First-principles data

| formula | space group | theory | result |
|---|---|---|---|
| ScHfPtZn | #216 | r²SCAN | shear modulus G 42.2 GPa; elastic modulus (E) 115 GPa; Poisson's coefficient ν 0.36; D_calc 11.1 g cm⁻³; inverse volume compressibility 136 GPa; universal elastic anisotropy (A_U) 0.55 |
| YMgInTe3 | #63 | r2SCAN+rVV10 shifted to the HSE06 gap | calculated absorption edge offset above E_g 0.72 eV; energy at which direct absorption first reaches 10 per micrometre 2.67 eV; absorption coefficient at 589 nm from direct transitions 0.16 per μm; limiting efficiency of a 0.5-micrometre-thick solar cell based on the direct absorption spectrum 11.6 % |
| PbHBrF2 | P21/m | HSE06 | calculated smallest direct band-gap energy E_g,dir 4.47 eV; calculated fundamental gap including spin–orbit effects 3.80 eV; calculated minimum vertical band gap in the presence of SOC 3.87 eV |
| Y8Al | #139 | r²SCAN | largest sphere-integrated spin magnetisation 0.32 Bohr magnetons; energy difference E_non-AM − E_AM between the most stable non-altermagnetic and altermagnetic orders -15 meV per magnetic atom |
| YbCrTeO6 | #163 | HSE06 | magnitude of the largest Cr magnetic moment within atomic spheres 2.44 Bohr magnetons; magnitude of the largest Yb magnetic moment within atomic spheres 0.98 Bohr magnetons |
| RhIrZnIn | #216 | r²SCAN | unscreened free-electron (Drude) plasma energy 6.03 eV; first (lowest) plasmon energy 17.80 eV; opaque-surface solar absorptance α_sol 42 %; visible light transmittance of a 10 nm film 26 %; mean imaginary part of the interband dielectric function from 800 to 2500 nm 16 |
| A-type Y2O3 | P-3m1 | r²SCAN | zz component of the Y electric-field-gradient tensor in its principal axis system 8.08 ×10²¹ V/m²; electric field gradient asymmetry η at the yttrium nucleus 0.00 |
| Ba4U3O10 | #5 | r2SCAN+U | occupation n_5p per Ba atom 5.9; centre of gravity of the occupied Ba 5p states with respect to the top of the valence band -14.40 eV; occupation n_6d per U atom 1.5; centre of gravity of the occupied U 6d states with respect to the top of the valence band -5.53 eV; occupation n_5f per U atom 2.8; centre of gravity of the occupied U 5f states with respect to the top of the valence band -1.73 eV |
| Mn3Fe3Si2 | #160 | r²SCAN | plasma frequency 2.72 eV; r.m.s. Fermi speed 2.61 ×10⁵ m/s; resistivity–mean free path product (ρλ) 19.1 ×10⁻¹⁶ Ω m²; minimum plasma energy ħω_p 1.66 eV; largest intraband plasma frequency 3.12 eV; resistivity scaling figure of merit ρλ for the best axis 14.7 ×10⁻¹⁶ Ω m² |
| SrIn4Sn4 | #137 | r²SCAN | NN In–In separation 2.84 Å; NN Sn–Sn separation 3.09 Å; d_NN(Sr–Sn) 3.69 Å |
| Ca2CdBiP | #36 | r2SCAN+rVV10 | electron effective mass along [010] 0.14 m_0; electron effective mass along the c axis 0.17 m_0; effective mass of electrons along the crystallographic a axis 0.20 m_0 |
| TaNb2VN | #123 | r²SCAN | occupation n_5d per Ta atom 3.9; barycentre of the filled part of the Ta 5d band referenced to the Fermi energy -1.84 eV; occupation n_4d per Nb atom 4.1; barycentre of the filled part of the Nb 4d band referenced to the Fermi energy -2.27 eV; occupation n_3d per V atom 3.7; barycentre of the filled part of the V 3d band referenced to the Fermi energy -2.13 eV |
| Sc2MgAu4Zn | #166 | r²SCAN | formation energy from the elements -0.71 eV atom⁻¹ |
| C16H10N4O8Zn2 | #14 | r2SCAN+rVV10 | average QTAIM charge of Zn 1.41 e; average QTAIM charge of C 0.67 e; average QTAIM charge of O -1.25 e; average QTAIM charge of N -1.33 e; average QTAIM charge of H 0.18 e |
| Sr2Pb2CuFeO6 | #30 | HSE06 | magnitude of the largest Fe magnetic moment within atomic spheres 3.92 Bohr magnetons |
| La3SbS6 | Cmc21 | r2SCAN+rVV10 | distance to the convex hull 49 meV atom⁻¹; cohesion energy 5.33 eV atom⁻¹; D_calc 4.48 g cm⁻³; formation energy with SOC -1.933 eV atom⁻¹ |